compound, symmetry, functional, remark, formation energy [eV per atom]
Pb2ZnI6, #162, SCAN+rVV10, -, -0.82
ZrPdAuZn, #216, TM, doubtful: it includes the strain energy of another functional's geometry, -0.51
Zr6CO5, #123, r2SCAN, -, -2.35
ScZn2, #189, SCAN+rVV10, doubtful: the cell isn't fully relaxed, -0.45
Ag2SnSTe2, P3m1, optB88-vdW, -, -0.16
InBr2Cl, #1, optB88-vdW, -, -1.24
ZrTaMo2, #225, HSE06, -, -0.01
InAl3P2Sb2, Cmm2, PET-OMAD-S (machine-learned potential), -, -0.23
Cd6TeS5, #8, r²SCAN+D3(BJ), -, -0.65
Sr2AgP, #166, PBEsol, -, -0.61
BePbGe2P4, I-4, HSE06, -, 0.08
RbCsSc2S4, #187, r2SCAN, -, -2.01
RbCdYF6, #149, r2SCAN, -, -3.41
MnIr8, #139, HSE06, -, -0.08
K3InP2, #72, PBEsol, -, -0.39
LuYPd4Al2, #187, r2SCAN, -, -0.98
Li3Ag3In2Al4Se12, #82, r²SCAN+D3(BJ), -, -0.92
HfGa5, #65, r2SCAN, -, -0.13
FrAlS2, C2/c, PET-MAD-S 1.6+D3(BJ) (machine-learned potential), -, -1.55
Ba2ZrPbO6, #87, mBEEF, -, -2.78
In2SbAs, I-42d, PBEsol, -, -0.13
TiMoSSe3, P3m1, r²SCAN+D3(BJ), -, -1.02
WN2, #181, PBEsol, -, -0.21
Hf2ZrAl, #123, r2SCAN, -, -0.27
NaCd2GaO4, #121, r²SCAN+rVV10, doubtful: it relaxed to a cell whose proportions differ from the given one's by over 8%, -1.63
Ta3NbAs4, #5, mBEEF, doubtful: it includes the strain energy of another functional's geometry, -0.60
As4O7, P-1, PBEsol, -, -1.15
TaRu2, #187, PET-OMAD-S (machine-learned potential), -, 0.04
CaAl2Ga4, #139, HSE06, -, -0.15
TiVSi2, Immm, AM05, doubtful: it includes the strain energy of another functional's geometry, -0.53
MoAl, Pm-3m, PBEsol, -, 0.11
CaScCu2Pb2, #164, LDA, -, -0.41